First-principles data

Task: estimate the the RPA on formation and cohesion (on r²SCAN's orbitals) result for Ti2AuN in P63/mmc (remark: from hcp Ti).
Answer: energy of formation from the elements within the RPA -1.085 eV/atom

Q: What does r2SCAN meta-GGA give for the (100) surface of V3Si2O8 in P21/c?
A: The E_vac − E_VBM is 4.90 eV.

Task: estimate the r²SCAN+rVV10 result for CuGaSiSe4 in I-4.
Answer: shear modulus G 28 GPa and Young's modulus E 70 GPa

Q: What does r2SCAN meta-GGA give for Zr4AuIn3 in P4/mmm?
A: The formation energy is -0.47 eV/atom.

Q: What does r²SCAN+rVV10 give for SrPdGe3 in I4mm?
A: The K0 is 83 GPa.

Task: estimate the r2SCAN meta-GGA result for Co3Si in P63/mmc (no spin).
Answer: shear modulus G 121 GPa and Young's modulus E 316 GPa

Q: What does GW (G0W0@HSE06) give for CaIn2P2 in P6_3/mmc?
A: The calculated energy gap is 1.40 eV.

Task: estimate the r2SCAN meta-GGA result for the (102) surface plane of MnCo2Ga3 in P4/mmm.
Answer: surface energy γ 1.58 J m⁻²

Task: estimate the r2SCAN meta-GGA result for potassium arsenite in Cc.
Answer: net spin moment 0.00 Bohr magnetons per atom

Task: estimate the r2SCAN meta-GGA result for VTc2Ge in Fm-3m.
Answer: K0 265 GPa

Task: estimate the r²SCAN+rVV10 result for the (010) surface plane of thallium(III) sulfide in Cc.
Answer: surface energy γ 0.28 J m⁻²

Task: estimate the r2SCAN meta-GGA result for CaW2O7 in Cmc2_1.
Answer: net spin moment 0.00 Bohr magnetons per atom

Task: estimate the r²SCAN+rVV10 result for BaCaMgP2 in Cmc2_1.
Answer: crystallographic density Dx 3.34 g cm⁻³, ΔE vs. competing phases -33 meV/atom and cohesive energy of the solid 3.95 eV/atom

Q: What does a fit to the RPA's screening (on r²SCAN's bands) give for MgCd2Te3 in Cc?
A: The range-separation parameter μ is 1.12 Å⁻¹.

Task: estimate the PBEsol+DMFT at 600 K result for h-iron(II,III) oxide in Cmcm.
Answer: fractional character of one magnetic ion type at the poorer band-gap edge from DMFT 29 %

Q: What does r²SCAN+rVV10 give for Ca2BiF in P21/c?
A: The average volume per atom is 25.9 Å3/atom.